First-principles data

Ta2Nb2As3P5 (P1) | optB88-vdW (remark: doubtful: it includes the strain energy of another functional's geometry) | ΔE_mix vs. Cm TaNbAs4 and Cm TaNbP4 18.57 meV/atom